Simulation summary

We ran r²SCANh on Tl2Te (P-3m1) (+4.5% biaxial strain in the (0001) plane, other dimensions held) and found that its calculated minimum direct band gap is 1.311 eV.